Crystal; Symmetry; Case; Theory; Remark; Surface formation energy [J/m^2]
tetragonal Ba3SrCa2; #123; (1 1 0) surface plane, 9.9 Å thick; WC; -; 0.59
cubic MgHfCuZn; #216; (1 1 0) surface plane, 9.0 Å thick; hybrid DFT (HSE06); doubtful: it includes the strain energy of another functional's geometry; 1.55
hexagonal PdAu3Cu2In3; #189; (10-10) surface plane, 19.8 Å thick; DFT (r2SCAN); -; 0.99
tetragonal Pt5Ag4; #139; (1 0 0) surface plane, 8.5 Å thick; DFT (r2SCAN); -; 1.78
cubic BaSrSi; #216; (1 1 0) surface plane, 5.5 Å thick; MACE-MPA-0+D3(BJ) (machine-learned potential); -; 0.55
V6W5Mo; Immm; (001) surface, 12.9 Å film; hybrid DFT (HSE06); doubtful: it includes the strain energy of another functional's geometry; 3.29
MnFe2; Fmmm; (001) surface, 17.9 Å film; DFT-LDA; doubtful: it includes the strain energy of another functional's geometry; 3.38
rhombohedral KBrF6; #166; (11-20) surface plane, 11.5 Å thick; hybrid DFT (HSE06); -; 0.04
monoclinic ordered Rb0.5K0.5BiO2; #5; (1 0 0) surface plane, 16.3 Å thick; hybrid DFT (HSE06); -; 0.39
WNi3; I4/mmm; (100) surface, 7.1 Å film; DFT (r2SCAN); -; 2.92
B2 PtAl; -; (1 1 0) surface plane, 8.6 Å thick; MEAM (force field); -; 1.86
tetragonal SrIrNiSb2; #129; (1 0 0) surface plane, 13.6 Å thick; BLYP; doubtful: it includes the strain energy of another functional's geometry; 0.30
orthorhombic GaAlS3; #62; (0 1 0) surface plane, 3.6 Å thick; PET-OMat-S (machine-learned potential); -; 0.22
rhombohedral NiPbF6; #148; (10-10) surface plane, 6.0 Å thick; DFT (PBEsol); -; 0.52
Co2Ni2InSb; P-6m2; (11-20) surface, 4.2 Å film; DFT (PBEsol); not the ground state; 1.15
tetragonal WNi3Zn2; #123; (1 0 1) surface plane, 7.7 Å thick; DFT (r2SCAN); -; 2.39
hexagonal TaZn3; #194; (10-10) surface plane, 11.9 Å thick; DFT (r2SCAN); -; 1.97
orthorhombic LaCo2Zn5; #71; (0 1 0) surface plane, 10.8 Å thick; BEEF-vdW; doubtful: it includes the strain energy of another functional's geometry; 1.10
orthorhombic Y2GaSi2; #71; (1 0 0) surface plane, 4.0 Å thick; HISS; doubtful: it includes the strain energy of another functional's geometry; 1.27
RhAl8; I4/mmm; (110) surface, 11.9 Å film; r2SCAN+SOC; -; 1.14
hexagonal BaGa5; #191; (10-10) surface plane, 7.9 Å thick; r2SCAN+SOC; doubtful: it includes the strain energy of another functional's geometry; 0.54
trigonal NaFeO6I; #149; (11-20) surface plane, 5.0 Å thick; DFT (r2SCAN); -; 0.89
orthorhombic CaRhBi; #62; (0 1 0) surface plane, 9.3 Å thick; r2SCAN+SOC; doubtful: it includes the strain energy of another functional's geometry; 0.77
hexagonal Mg3YSc3; #176; (0001) surface plane, 7.8 Å thick; PET-OMAD-S (machine-learned potential); -; 1.00